r2SCAN ΔSCF on r2SCAN+rVV10 geometries predicts that an F atom (bonded to C) of intact adsorbed CHF3 on bare monoclinic HfO2(001) (coverage 0.95 per nm²) (remark: not checked against measurements; the surface is metastable, as it has a lower form; a bond of the surface opens) has a F 1s BE shift (reference: F attached to C in CHF$_3$ vapor) of 0.64 eV, an initial-state contribution to the F 1s core-level shift relative to F bonded to C in gas-phase CHF$_3$ of 1.80 eV and a final-state component ΔE$_{final}$ of the F 1s shift from F bonded to C in CHF$_3$ gas of -1.16 eV.